Computed values

MgMo2O4 in Fd-3m, No. 227, (111) surface plane by band alignment (HSE06, as a correction to r2SCAN+U+rVV10) (remark: about 1.5 eV more on a face of like energy) -> hole barrier height Φ_h from GaAs (HSE06, most stable facet) -1.74 eV, lowest carrier injection barrier from GaAs calculated with the HSE06 hybrid functional -1.74 eV
alpha-gadolinium molybdate, (010) surface plane by band alignment (HSE06, as a correction to r2SCAN+U+rVV10) (remark: about 0.6 eV more on a face of like energy) -> hole barrier height Φ_h from GaAs (HSE06, most stable facet) 3.43 eV